Simulation summary

When matteuccite (NaH3SO5) is calculated with PBEsol, the bulk modulus is 25 GPa.

When a Pd2Pt(001) slab in I4/mmm (5.9 Å thick film) is calculated with PBE, the near-Fermi-level density of states (DOS, window half-width ≈ 0.2 eV) is 2.267 states/eV per atom.

When a neutral Mg vacancy (site 2 of 3) in CaMg4Hf in P-6m2 (36-atom cell, from the pure elements) is calculated with PBE, the formation energy is 0.74 eV.

When a Hf3C2N(001) slab in I4/mmm (6.9 Å thick film) is calculated with PBEsol, the γ_surf is 2.09 J/m2.

We ran rev-vdW-DF2 on an alpha-magnesium dihydride(001) slab (15.0 Å thick film) (remark: doubtful: it includes the strain energy of another functional's geometry) and found that its γ_surf is 0.82 J/m2.

When the (001) surface of Au4Ag in Immm (7.4 Å film) is calculated with PBEsol, the calculated band gap is 0.00 eV.

We ran HSE06@PBE on Al4PSb3 in Pmm2 and found that its calculated band gap is 1.19 eV.

When Al6NiCoRu in P3m1 is calculated with PBEsol, the lattice parameter along the a axis is 4.021 Å, the c-axis lattice parameter is 9.857 Å, the density is 4.579 g/cc, the average nearest-neighbor distance is 2.434 Å and the smallest interatomic separation is 2.407 Å.